1. ytterbium cadmium sulfide (Yb2CdS4) (space group I4_1/amd), neutral point defect Cd_S, 28-atom host supercell: DFT-r2SCAN (remark: doubtful: a label or description may not fit the structure that was computed) N(E) within ~0.4 eV of E_F 3.798 states/eV per atom